Relaxed structures from a DFT study of a Si vacancy near the interface of Hf0.5Zr0.5O2/SiO2 on Si(001)

They can include metastable forms and reference structures, such as a clean host or a free molecule. Learned potentials proposed many of the starting structures, and made any amorphous part.

A periodic cell (H4Hf17O130Si121Zr16, charge +1, net moment 1 μB), relaxed in HSE06:
288
Lattice="10.8885 0 0 0 10.8885 0 1.0861 -0.355 38.0228" pbc="T T T"
O 2.869 2.65 0.182
Si 4.039 3.78 0.306
O 8.337 8.038 0.251
Si 9.471 9.199 0.288
Si 1.6 1.66 0.421
Si 2.014 6.989 0.379
Si 7.209 6.903 0.515
Si 4.119 9.326 0.457
Si 7.512 1.729 0.581
Si 9.181 3.5 0.639
Si 0.25 8.071 1.561
Si 2.827 10.871 1.64
Si 5.676 2.701 1.675
Si 3.023 5.388 1.727
Si 8.479 10.832 1.728
Si 8.305 5.305 1.823
Si 5.64 8.116 1.772
Si 0.105 2.678 1.869
Si 4.277 1.298 3.001
Si 9.792 6.712 3.013
Si 1.536 9.449 3.02
Si 1.564 4.075 3.082
Si 4.343 6.716 3.144
Si 7.042 9.491 3.07
Si 9.786 1.208 3.208
Si 6.929 4.012 3.182
Si 2.93 2.657 4.392
Si 2.914 8.099 4.406
Si 8.41 8.079 4.386
Si 5.631 10.826 4.406
Si 8.349 2.607 4.462
Si 0.214 5.397 4.456
Si 5.644 5.376 4.549
Si 0.255 10.746 4.511
Si 1.607 1.284 5.799
Si 6.991 1.252 5.814
Si 4.257 3.989 5.821
Si 9.728 4 5.79
Si 1.57 6.748 5.802
Si 7.06 6.742 5.816
Si 4.289 9.449 5.784
Si 9.74 9.402 5.818
Si 11.09 2.627 7.139
Si 5.644 2.632 7.15
Si 2.916 5.377 7.154
Si 8.389 5.358 7.183
Si 5.664 8.086 7.154
Si 11.091 8.057 7.184
Si 2.949 10.813 7.171
Si 8.361 10.757 7.159
Si 4.324 1.278 8.53
Si 9.718 1.254 8.496
Si 1.552 4.017 8.487
Si 7 3.984 8.516
Si 4.302 6.712 8.519
Si 1.571 9.428 8.51
Si 9.737 6.712 8.569
Si 7.035 9.39 8.559
Si 2.935 2.675 9.817
Si 11.049 10.745 9.847
Si 5.705 -0.086 9.87
Si 8.355 2.612 9.862
Si 5.643 5.334 9.89
Si 11.109 5.352 9.888
Si 2.959 8.094 9.874
Si 8.356 8.007 9.988
Si 1.587 1.246 11.062
Si 9.725 3.971 11.192
Si 1.575 6.75 11.229
Si 4.366 9.446 11.217
Si 7.028 1.259 11.283
Si 4.278 3.997 11.259
Si 9.695 9.441 11.319
Si 6.986 6.577 11.369
Si 2.985 -0.003 12.431
Si 11.097 2.52 12.403
Si 5.584 2.564 12.564
Si 2.903 5.383 12.6
Si 5.708 8.097 12.646
Si 11.115 8.09 12.623
Si 8.338 -0.084 12.736
Si 8.45 5.238 12.724
Si 1.475 3.937 13.725
Si 1.615 9.589 13.768
O 7.933 4.163 13.933
Si 4.267 1.254 13.974
Si 9.758 1.347 13.963
Si 9.781 6.717 13.992
Si 4.104 6.949 13.958
Si 7.004 9.413 14.166
Si 8.912 3.298 14.983
Si 2.627 2.496 15.116
Si 10.741 4.893 15.074
Si 0.531 0.201 15.202
Si 3.223 8.805 15.267
Si 5.108 10.346 15.27
Si 8.261 7.788 15.457
Si 5.538 6.209 15.574
O 1.577 1.367 15.655
O 7.046 6.659 15.714
O 8.093 2.774 16.3
H 0.566 5.275 16.297
O 3.039 3.356 16.438
O 11.175 10.258 16.59
H 5.397 -0.138 16.674
O 2.463 8.665 16.73
O 4.985 5.593 16.909
O 8.847 8.061 16.963
Si 1.257 9.392 17.582
Si 7.854 2.899 17.913
Si 2.575 3.387 17.996
O 6.439 3.697 17.966
O 10.038 5.961 18.017
O 1.076 4.008 18.149
Si 9.753 7.537 18.229
O 11.181 8.284 18.238
Si 5.258 4.733 18.277
O 9.253 3.546 18.445
O 2.664 1.892 18.558
O 3.791 4.215 18.707
Si 10.517 4.56 18.697
O 1.948 10.282 18.731
O 7.512 1.574 18.768
O 5.872 5.697 19.397
Si 2.057 0.789 19.56
O 8.968 7.8 19.638
O 11.453 1.315 19.917
O 6.645 10.207 19.917
Si 7.506 0.694 20.154
O 10.71 4.822 20.255
O 9.093 0.394 20.397
O 2.936 0.65 20.891
Si 6.383 5.31 20.899
Si 10.358 1.115 21.067
O 7.829 4.65 21.091
Si 9.201 8.085 21.232
Hf 6.021 8.933 21.288
O 7.019 1.367 21.536
O 5.302 4.253 21.511
O 10.415 9.014 21.531
O 6.393 6.79 21.564
O 3.292 5.855 21.704
O 10.038 2.508 21.892
Zr 9.71 4.556 21.884
O 4.192 8.332 21.924
O 7.876 8.715 22.029
O 9.318 6.696 22.106
O 2.863 3.243 22.203
O 1.594 7.786 22.16
Si 3.9 4.46 22.254
O 10.956 0.343 22.361
Si 3.057 7.283 22.408
O 5.445 10.368 22.569
Hf 3.143 1.131 22.807
Zr 0.704 9.3 23.123
O 11.29 4.884 23.187
O 2.587 10.055 23.288
Zr 7.594 6.763 23.404
Hf 6.597 0.984 23.482
O 4.894 2.025 23.576
O 1.572 1.9 23.722
O 3.844 4.688 23.902
O 6.481 5.126 23.858
Hf 10.432 1.62 23.978
O 8.409 2.083 23.976
O 8.863 4.975 23.973
O 3.37 7.298 24.075
O 5.897 7.717 24.137
Hf 1.848 3.907 24.218
Zr 4.463 9.302 24.15
O 11.493 7.908 24.685
O 10.643 -0.179 24.782
Zr 10.441 6.11 24.792
O 8.756 7.546 24.852
O 6.265 10.284 24.876
Hf 5.05 6.013 25.041
O 3.72 0.41 25.081
Zr 7.508 3.71 25.068
O 11.008 3.142 25.296
O 6.587 1.786 25.516
O 1.402 5.56 25.495
Zr 4.555 2.27 25.752
O 2.714 3.072 25.924
O 5.59 4.104 25.965
Hf 2.169 7.399 26.052
O 3.72 8.859 26.053
O 6.731 6.328 26.371
O 3.773 6.129 26.56
O 8.641 9.816 26.577
O 9.804 6.061 26.664
Zr 6.846 -0.186 26.766
Hf 10.551 10.503 26.829
O 1.479 0.842 26.904
Hf 8.317 7.647 26.858
O 1.284 9.181 26.92
O 7.994 3.807 26.962
Zr 3.038 10.54 26.962
O 9.953 1.529 27.1
Hf 0.937 2.778 27.203
O 4.729 0.947 27.364
O 6.533 8.875 27.601
Zr 6.511 4.981 27.951
O 1.915 6.942 28.096
O 9.969 7.972 28.116
O 7.281 1.2 28.195
O 10.396 3.972 28.257
Hf 8.884 2.555 28.446
O 2.259 3.821 28.371
O 4.928 3.709 28.496
Zr 3.363 5.533 28.549
O 8.034 6.223 28.609
Hf 9.967 5.91 28.825
O 5.216 6.459 28.897
O 2.788 9.763 28.934
O 10.637 10.383 28.916
Zr 0.833 8.561 29.046
Zr 5.621 1.931 29.253
O 0.926 1.918 29.421
Hf 5.787 8.392 29.444
O 7.307 3.505 29.472
O 5.42 10.519 29.692
O 3.748 1.547 29.938
O 11.09 6.971 30.187
O 9.26 1.902 30.325
Hf 2.372 3.007 30.26
O 2.917 5.135 30.43
O 7.385 8.247 30.444
Zr 10.899 0.528 30.644
Hf 3.628 10.408 30.582
O 9.563 4.685 30.831
O 4.441 8.525 30.963
O 0.906 9.395 30.957
O 5.863 2.529 31.322
Zr 7.934 3.274 31.48
O 1.983 0.884 31.664
O 1.08 3.722 31.72
Si 10.602 4.526 32.047
Si 7.731 8.446 32.007
O 3.528 3.412 32.124
O 7.097 4.964 32.175
Hf 11.179 7.895 32.219
O 2.422 7.245 32.331
O 9.193 7.892 32.26
O 9.902 0.145 32.353
O 7.487 9.994 32.375
Zr 2.537 5.214 32.538
Si 4.843 2.625 32.591
O 7.834 1.743 32.714
O 11.251 5.846 32.696
O 6.541 7.631 32.845
O 3.229 9.868 32.763
Si 8.431 0.278 32.998
O 4.27 1.146 32.961
O 4.765 5.995 33.034
Hf 4.081 7.988 33.03
Si 2.762 0.501 33.059
O 9.818 3.611 33.169
Si 6.409 5.984 33.185
O 5.433 3.324 33.942
O 11.194 8.717 34.028
O 1.937 0.795 34.379
O 2.466 5.235 34.491
O 8.283 0.077 34.617
O 7.209 5.864 34.602
Si 10.017 3.439 34.825
O 3.443 7.647 34.895
O 11.537 2.885 35.192
O 8.831 2.499 35.348
O 3.505 2.518 35.438
O 9.65 4.902 35.392
O 9.282 7.451 35.358
Si 1.975 1.939 35.535
Si 5.128 2.781 35.464
Si 2.479 6.482 35.52
Si 10.773 8.13 35.459
Si 7.84 1.243 35.64
O 6.231 1.572 35.594
Si 8.503 6.051 35.574
O 11.861 6.994 35.823
O 5.447 3.757 36.736
O 10.811 9.188 36.725
O 1.889 1.223 36.991
O 2.9 5.886 36.976
O 8.169 0.771 37.142
O 7.877 5.968 37.072
H 10.745 3.569 37.332
H 5.861 9.546 37.277
O 4.119 7.844 38.013

A periodic cell (H4Hf17O130Si121Zr16), relaxed in HSE06:
288
Lattice="10.8885 0 0 0 10.8885 0 1.0861 -0.355 38.0228" pbc="T T T"
O 3.041 8.234 0.003
O 2.877 2.676 0.187
O 8.345 8.063 0.249
Si 4.05 3.804 0.32
Si 9.481 9.224 0.296
Si 1.611 1.684 0.441
Si 2.024 7.021 0.393
Si 7.219 6.929 0.529
Si 4.126 9.357 0.489
Si 7.519 1.759 0.605
Si 9.188 3.53 0.665
Si 0.26 8.104 1.586
Si 2.837 0.014 1.676
Si 5.685 2.736 1.708
Si 3.034 5.418 1.743
Si 8.49 10.859 1.748
Si 8.316 5.34 1.85
Si 5.652 8.143 1.795
Si 0.117 2.707 1.889
Si 4.284 1.334 3.04
Si 9.8 6.748 3.049
Si 1.574 4.108 3.107
Si 1.541 9.484 3.058
Si 7.05 9.523 3.099
Si 9.794 1.243 3.235
Si 6.94 4.056 3.222
Si 4.349 6.75 3.172
Si 5.643 -0.028 4.444
Si 2.938 2.697 4.433
Si 2.926 8.137 4.445
Si 8.416 8.117 4.428
Si 8.362 2.645 4.502
Si 0.227 5.431 4.49
Si 5.654 5.428 4.595
Si 0.261 10.789 4.553
Si 9.738 4.042 5.837
Si 1.586 6.78 5.841
Si 4.298 9.492 5.834
Si 1.611 1.33 5.851
Si 7.004 1.286 5.858
Si 4.274 4.025 5.861
Si 7.061 6.805 5.881
Si 9.744 9.443 5.86
Si 2.96 -0.027 7.223
Si 0.21 2.678 7.205
Si 5.658 2.667 7.199
Si 2.946 5.417 7.199
Si 8.387 5.396 7.232
Si 0.208 8.091 7.215
Si 5.679 8.17 7.244
Si 8.371 10.799 7.219
Si 1.582 4.067 8.544
Si 1.571 9.465 8.54
Si 4.34 1.325 8.596
Si 9.712 1.302 8.562
Si 7.007 4.013 8.578
Si 4.33 6.752 8.576
Si 9.729 6.763 8.607
Si 7.038 9.499 8.684
Si 2.963 2.72 9.888
Si 11.117 5.411 9.912
Si 2.969 8.141 9.898
Si 11.049 10.778 9.885
Si 5.721 0.064 10.041
Si 8.348 2.651 9.958
Si 5.669 5.366 9.964
Si 8.351 8.039 10.057
Si 1.626 1.245 11.09
Si 9.78 3.995 11.218
Si 1.556 6.824 11.244
Si 4.262 4.08 11.349
Si 4.404 9.445 11.253
Si 9.664 9.508 11.364
Si 7.056 6.545 11.463
Si 6.995 1.485 11.554
Si 11.121 2.513 12.406
Si 3.032 0.004 12.456
Si 2.882 5.499 12.627
Si 11.113 8.17 12.635
Si 5.672 8.037 12.686
Si 8.282 -0.07 12.829
Si 8.533 5.125 12.849
Si 5.532 2.929 12.993
Si 1.509 3.948 13.697
Si 1.645 9.62 13.799
Si 4.266 1.24 14.043
Si 9.748 1.381 13.966
Si 9.839 6.729 13.978
Si 4.166 6.859 14.092
O 5.888 4.076 14.201
Si 6.949 9.323 14.223
Si 8.959 3.416 14.892
Si 2.596 2.472 15.111
Si 10.821 4.94 15.068
Si 5.71 5.445 15.125
Si 0.505 0.226 15.197
Si 3.212 8.728 15.282
Si 5.076 10.298 15.323
O 7.131 6.238 15.352
Si 8.146 7.545 15.392
O 1.505 1.409 15.7
O 8.101 2.938 16.244
H 0.67 5.263 16.299
O 3.038 3.341 16.411
O 5.23 5.159 16.646
O 11.115 10.253 16.564
O 2.39 8.614 16.729
H 5.375 10.707 16.725
O 8.651 7.809 16.95
Si 1.174 9.351 17.538
Si 7.948 2.822 17.872
Si 2.635 3.355 17.972
O 10.041 5.87 18.023
Si 5.356 4.617 18.149
O 6.532 3.521 18.196
O 1.147 3.986 18.175
Si 9.664 7.432 18.177
O 11.049 8.257 18.151
O 9.358 3.417 18.443
O 2.698 1.846 18.522
O 7.686 1.403 18.628
O 3.872 4.17 18.646
Si 10.57 4.487 18.688
O 1.856 10.235 18.709
O 5.896 5.68 19.256
Si 2.042 0.753 19.498
O 8.938 7.72 19.624
O 0.572 1.33 19.884
O 6.684 10.14 19.856
Si 7.561 0.622 20.065
O 10.735 4.768 20.254
O 9.127 0.308 20.413
O 2.922 0.595 20.836
Si 6.377 5.287 20.765
Si 10.382 1.08 21.034
O 7.827 4.64 21.03
Si 9.195 8.033 21.201
Hf 6.03 8.877 21.214
O 7.032 1.325 21.432
O 5.301 4.247 21.425
O 6.377 6.75 21.482
O 10.395 8.975 21.524
O 3.279 5.829 21.667
Zr 9.691 4.513 21.838
O 10.033 2.46 21.873
O 4.199 8.303 21.911
O 7.863 8.655 22
O 2.868 3.215 22.14
O 9.326 6.653 22.093
O 1.599 7.767 22.124
Si 3.907 4.432 22.188
O 11.016 0.32 22.322
Si 3.058 7.254 22.375
O 5.476 10.317 22.506
Hf 3.125 1.108 22.731
Zr 0.711 9.276 23.085
O 11.279 4.849 23.157
Zr 7.575 6.71 23.342
O 2.603 10.032 23.256
Hf 6.602 0.955 23.385
O 4.89 1.971 23.501
O 1.583 1.891 23.688
O 3.853 4.645 23.847
O 6.47 5.079 23.834
Hf 10.441 1.602 23.934
O 8.409 2.044 23.932
O 8.853 4.931 23.943
O 3.362 7.258 24.043
O 5.89 7.668 24.098
Zr 4.476 9.27 24.094
Hf 1.85 3.892 24.176
Zr 10.431 6.088 24.738
O 11.484 7.889 24.652
O 10.648 -0.192 24.752
O 8.728 7.503 24.805
O 6.264 10.264 24.821
Zr 7.503 3.672 25.037
Hf 5.04 5.976 25.009
O 3.716 0.389 25.062
O 11.01 3.11 25.266
O 6.576 1.761 25.455
O 1.391 5.54 25.455
Zr 4.546 2.236 25.689
O 2.714 3.061 25.892
O 5.584 4.075 25.949
Hf 2.163 7.377 26.017
O 3.716 8.835 26.006
O 6.714 6.316 26.352
O 3.763 6.101 26.532
O 8.643 9.798 26.53
O 9.801 6.051 26.623
Zr 6.854 -0.19 26.707
Hf 8.314 7.626 26.809
Hf 10.555 10.487 26.798
O 1.484 0.827 26.889
O 7.988 3.789 26.934
O 1.287 9.167 26.889
Zr 3.046 10.519 26.922
O 9.956 1.511 27.082
Hf 0.943 2.765 27.17
O 4.725 0.951 27.333
O 6.527 8.886 27.572
Zr 6.509 4.971 27.926
O 1.906 6.925 28.065
O 9.973 7.963 28.073
O 7.273 1.193 28.152
O 10.395 3.962 28.227
O 2.257 3.812 28.35
Hf 8.883 2.543 28.419
O 4.926 3.722 28.505
Zr 3.366 5.525 28.529
O 8.04 6.211 28.579
Hf 9.974 5.906 28.783
O 5.215 6.468 28.873
O 2.798 9.745 28.907
O 10.64 10.371 28.892
Zr 0.836 8.552 29.017
Zr 5.618 1.921 29.227
O 0.927 1.912 29.415
Hf 5.787 8.402 29.419
O 7.31 3.492 29.451
O 5.414 10.527 29.678
O 3.745 1.545 29.921
Hf 2.373 3.009 30.244
O 11.082 6.971 30.159
O 9.256 1.884 30.298
O 2.906 5.139 30.412
O 7.385 8.265 30.426
Zr 10.899 0.522 30.623
Hf 3.616 10.405 30.562
O 9.572 4.667 30.822
O 4.447 8.531 30.948
O 0.921 9.391 30.934
O 5.869 2.522 31.309
Zr 7.938 3.271 31.459
O 1.987 0.881 31.656
O 1.09 3.717 31.718
Si 10.61 4.521 32.039
Si 7.739 8.452 31.989
O 3.543 3.421 32.106
O 7.108 4.958 32.173
O 9.202 7.896 32.232
Hf 11.188 7.897 32.204
O 9.912 0.145 32.344
O 2.431 7.246 32.318
O 7.501 9.996 32.38
Zr 2.546 5.215 32.531
Si 4.853 2.628 32.583
O 7.851 1.747 32.702
O 11.261 5.849 32.674
O 6.555 7.63 32.828
O 3.236 9.872 32.753
Si 8.445 0.284 32.999
O 4.274 1.154 32.957
O 4.778 5.999 33.027
Hf 4.09 7.992 33.016
Si 2.768 0.505 33.053
O 9.836 3.617 33.174
Si 6.423 5.985 33.181
O 5.439 3.327 33.937
O 11.193 8.719 34.014
O 1.95 0.804 34.379
O 2.479 5.253 34.485
O 8.298 0.095 34.621
O 7.221 5.874 34.6
Si 10.033 3.452 34.83
O 3.455 7.661 34.881
O 11.552 2.894 35.197
O 8.843 2.513 35.347
O 3.517 2.527 35.438
O 9.66 4.915 35.393
O 9.29 7.464 35.354
Si 1.989 1.944 35.543
Si 5.14 2.793 35.467
Si 2.492 6.5 35.518
Si 10.78 8.144 35.456
Si 7.855 1.259 35.65
O 6.245 1.585 35.591
Si 8.512 6.064 35.581
O 11.871 7.007 35.809
O 5.458 3.767 36.739
O 10.822 9.199 36.724
O 1.907 1.236 37
O 2.913 5.924 36.981
O 7.891 5.988 37.08
O 8.179 0.805 37.157
H 5.868 9.585 37.311
H 10.742 3.595 37.351

A periodic cell (H4Hf17O130Si121Zr16, charge -1, net moment 1 μB), relaxed in HSE06:
288
Lattice="10.8885 0 0 0 10.8885 0 1.0861 -0.355 38.0228" pbc="T T T"
O 2.837 2.696 0.14
O 8.301 8.087 0.199
Si 4.012 3.82 0.301
Si 9.443 9.239 0.277
Si 1.579 1.699 0.422
Si 1.987 7.028 0.386
Si 4.084 9.363 0.439
Si 7.184 6.948 0.504
Si 7.486 1.768 0.587
Si 9.152 3.54 0.626
Si 2.803 0.023 1.627
Si 0.219 8.115 1.552
Si 8.455 -0.016 1.722
Si 5.646 2.746 1.664
Si 3 5.429 1.724
Si 8.281 5.355 1.802
Si 5.611 8.16 1.752
Si 0.08 2.725 1.854
Si 4.244 1.348 2.987
Si 9.757 6.761 3.001
Si 1.503 9.499 3.005
Si 1.531 4.123 3.074
Si 4.318 6.766 3.134
Si 7.007 9.538 3.056
Si 9.757 1.26 3.197
Si 6.899 4.072 3.161
Si 5.598 -0.009 4.387
Si 2.897 2.705 4.381
Si 8.318 2.672 4.439
Si 0.177 5.451 4.441
Si 8.374 8.128 4.373
Si 2.884 8.153 4.386
Si 5.617 5.427 4.54
Si 0.225 10.8 4.498
Si 1.575 1.336 5.789
Si 6.948 1.328 5.781
Si 4.221 4.043 5.805
Si 9.694 4.056 5.78
Si 1.532 6.808 5.775
Si 7.027 6.799 5.808
Si 4.252 9.507 5.764
Si 9.703 9.459 5.797
Si 8.323 -0.046 7.107
Si 5.596 2.684 7.142
Si 11.068 2.69 7.127
Si 2.871 5.435 7.124
Si 5.624 8.153 7.133
Si 2.914 -0.023 7.162
Si 8.354 5.414 7.174
Si 11.062 8.119 7.161
Si 4.271 1.331 8.534
Si 9.681 1.316 8.461
Si 6.946 4.046 8.499
Si 1.53 4.076 8.481
Si 4.241 6.781 8.481
Si 9.717 6.775 8.543
Si 1.535 9.485 8.504
Si 6.989 9.504 8.5
Si 11.011 -0.072 9.825
Si 2.905 2.74 9.838
Si 8.312 2.66 9.822
Si 5.564 5.407 9.845
Si 5.654 -0.03 9.871
Si 11.082 5.408 9.877
Si 2.913 8.144 9.875
Si 8.326 8.137 9.878
Si 1.515 1.321 11.073
Si 9.647 4.054 11.145
Si 6.953 6.735 11.182
Si 1.555 6.785 11.246
Si 4.324 9.482 11.232
Si 6.966 1.343 11.258
Si 4.264 4.049 11.28
Si 9.661 9.503 11.279
Si 2.942 0.066 12.42
Si 10.986 2.607 12.398
Si 8.182 5.272 12.508
Si 5.772 2.825 12.624
Si 2.91 5.45 12.65
Si 5.683 8.095 12.629
Si 11.038 8.113 12.596
Si 8.285 -0.024 12.678
Si 1.37 4.013 13.727
Si 1.592 9.586 13.739
Si 9.573 6.713 13.838
Si 4.289 1.383 13.869
Si 9.577 1.484 13.949
Si 4.375 6.729 14.074
Si 6.979 9.47 14.119
Si 2.582 2.539 15.038
Si 10.476 4.905 14.97
Si 0.464 0.249 15.148
Si 8.527 3.41 15.144
O 7.11 4.309 15.234
Si 3.28 8.706 15.17
Si 5.049 10.404 15.156
Si 6.094 5.59 15.433
Si 8.238 7.855 15.44
O 1.546 1.394 15.581
O 7.026 6.848 15.846
H 11.109 5.301 16.239
O 3.015 3.359 16.39
O 8.354 2.503 16.524
H 5.324 -0.103 16.574
O 11.196 10.295 16.564
O 2.496 8.672 16.657
O 5.218 5.314 16.778
O 8.96 8.115 16.923
Si 1.306 9.406 17.495
Si 2.619 3.416 17.946
Si 7.994 2.797 18.061
O 10.067 5.995 18.111
O 6.553 3.525 18.16
O 1.138 4.078 18.162
Si 5.371 4.622 18.207
Si 9.813 7.589 18.199
O 11.251 8.316 18.232
O 2.652 1.926 18.544
O 9.328 3.562 18.627
O 3.874 4.176 18.662
Si 10.59 4.597 18.739
O 2.006 10.285 18.669
O 7.707 1.459 18.908
O 5.926 5.625 19.36
Si 2.07 0.782 19.491
O 9.041 7.863 19.644
O 11.447 1.258 19.885
O 6.695 10.139 19.985
Si 7.585 0.596 20.256
O 10.823 4.841 20.314
O 9.143 0.249 20.607
O 2.939 0.645 20.848
Si 6.397 5.241 20.858
Si 10.436 1.051 21.097
O 7.848 4.605 21.139
Si 9.226 8.055 21.244
Hf 6.035 8.842 21.291
O 5.313 4.202 21.508
O 7.05 1.314 21.599
O 6.385 6.714 21.558
O 3.298 5.815 21.724
O 10.397 8.996 21.67
O 10.09 2.447 21.924
Zr 9.749 4.515 21.858
O 4.198 8.289 21.96
O 9.346 6.644 22.095
O 7.877 8.623 22.054
O 2.86 3.212 22.198
Si 3.913 4.416 22.244
O 1.604 7.75 22.201
O 11.147 0.338 22.373
Si 3.065 7.239 22.431
O 5.5 10.283 22.594
Hf 3.123 1.103 22.749
O 11.308 4.844 23.214
Zr 0.744 9.277 23.171
O 2.647 10.03 23.309
Zr 7.611 6.687 23.372
Hf 6.606 0.92 23.504
O 4.879 1.937 23.573
O 1.626 1.885 23.787
O 3.87 4.628 23.904
O 6.496 5.062 23.882
Hf 10.473 1.602 23.978
O 8.441 2.027 24.013
O 8.883 4.929 23.983
O 3.379 7.245 24.101
O 5.912 7.651 24.134
Hf 1.873 3.885 24.237
Zr 4.489 9.252 24.161
O 11.508 7.877 24.727
O 10.66 -0.204 24.788
Zr 10.454 6.076 24.792
O 8.755 7.493 24.844
O 6.273 10.227 24.914
Hf 5.067 5.965 25.049
Zr 7.534 3.661 25.072
O 3.738 0.359 25.157
O 11.02 3.106 25.316
O 6.589 1.745 25.523
O 1.41 5.525 25.52
Zr 4.553 2.225 25.744
O 2.73 3.056 25.961
O 5.61 4.061 25.993
Hf 2.186 7.361 26.075
O 3.735 8.811 26.08
O 6.729 6.308 26.389
O 3.788 6.078 26.576
O 8.656 9.786 26.581
O 9.808 6.032 26.668
Zr 6.865 -0.21 26.784
Hf 8.328 7.613 26.846
Hf 10.567 10.477 26.837
O 1.491 0.812 26.928
O 1.301 9.157 26.941
O 8.009 3.781 26.972
Zr 3.058 10.507 26.978
O 9.963 1.499 27.12
Hf 0.952 2.749 27.216
O 4.742 0.948 27.398
O 6.544 8.856 27.617
Zr 6.518 4.956 27.952
O 1.932 6.917 28.117
O 9.984 7.947 28.112
O 7.293 1.179 28.213
O 10.408 3.95 28.266
O 2.259 3.8 28.395
Hf 8.896 2.536 28.455
O 4.927 3.712 28.53
Zr 3.381 5.502 28.566
O 8.044 6.2 28.612
Hf 9.974 5.889 28.825
O 5.226 6.444 28.914
O 10.637 10.359 28.926
O 2.794 9.734 28.967
Zr 0.841 8.539 29.057
Zr 5.622 1.917 29.253
O 0.926 1.894 29.435
O 7.312 3.483 29.477
Hf 5.791 8.372 29.452
O 5.429 10.504 29.705
O 3.751 1.532 29.952
O 11.091 6.951 30.193
O 9.265 1.889 30.338
Hf 2.369 2.986 30.277
O 2.919 5.116 30.449
O 7.392 8.233 30.449
Hf 3.641 10.396 30.598
Zr 10.897 0.507 30.655
O 9.56 4.676 30.824
O 4.45 8.512 30.978
O 0.89 9.377 30.97
O 5.854 2.526 31.325
Zr 7.93 3.263 31.484
O 1.98 0.868 31.67
O 1.068 3.705 31.728
Si 10.592 4.514 32.045
Si 7.729 8.429 32.013
O 3.512 3.39 32.142
O 7.089 4.959 32.163
Hf 11.174 7.879 32.229
O 2.415 7.231 32.334
O 9.187 7.869 32.266
O 9.894 0.136 32.365
O 7.487 9.977 32.384
Si 4.838 2.613 32.596
Zr 2.527 5.199 32.55
O 7.819 1.726 32.705
O 11.244 5.829 32.7
O 6.532 7.619 32.844
O 3.225 9.855 32.77
Si 8.422 0.268 33.008
O 4.272 1.127 32.957
O 4.757 5.981 33.035
Hf 4.074 7.973 33.037
Si 2.76 0.489 33.066
O 9.791 3.607 33.159
Si 6.401 5.97 33.182
O 5.43 3.322 33.937
O 11.184 8.727 34.019
O 1.929 0.79 34.379
O 2.458 5.241 34.498
O 8.261 0.08 34.624
O 7.203 5.854 34.592
Si 9.998 3.442 34.821
O 3.432 7.646 34.894
O 11.521 2.885 35.161
O 8.804 2.506 35.328
O 9.271 7.459 35.329
O 3.487 2.529 35.408
O 9.639 4.91 35.375
Si 1.96 1.945 35.53
Si 5.111 2.794 35.466
Si 2.463 6.489 35.53
Si 10.757 8.147 35.455
Si 7.817 1.251 35.646
O 6.207 1.578 35.59
Si 8.493 6.061 35.571
O 11.842 7.003 35.802
O 5.428 3.785 36.716
O 10.797 9.214 36.702
O 1.869 1.242 36.981
O 2.875 5.904 36.983
O 8.153 0.793 37.142
O 7.859 5.992 37.057
H 5.817 9.578 37.248
H 10.701 3.588 37.305
O 4.084 7.881 37.983
